Calculated properties

[r2SCAN+U] NiSO4·H2O (C2/c): formation enthalpy = -1.4 eV/atom
[RPBE] skutterudite IrAs3: formation enthalpy = -0.4 eV/atom
[vdW-DF2] CaAl4O7 (C2/c): formation enthalpy = -3.5 eV/atom [observed: formation enthalpy -950.7 kcal/mol (298 K)]
[r2SCANh] CsSbSe2 (P2_1/c): formation enthalpy = -0.9 eV/atom
[PBE+D3] 1T-CrTe2 (remark: D3 may have made this false): formation enthalpy = -0.3 eV/atom
[vdW-DF-cx] Sr2Co2O5 (Ima2): formation enthalpy = -1.9 eV/atom
[r2SCAN+rVV10] GdScS3 (Pnma): formation enthalpy = -2.3 eV/atom
[PBE+D3] AuTeI (P2_1/c): formation enthalpy = -0.1 eV/atom
[LDA] cubic perovskite TlMnCl3 (Pm-3m): formation enthalpy = -1.1 eV/atom
[r²SCAN] InAlP2 (I-42d): formation enthalpy = -0.6 eV/atom
[GGA-PBEsol] full-Heusler Rh2MnGe: formation enthalpy = -0.4 eV/atom
[GGA-PBE] YCl3 (C2/m): formation enthalpy = -2.3 eV/atom [observed: formation enthalpy -234.8 kcal/mol (298 K, solution calorimetry)]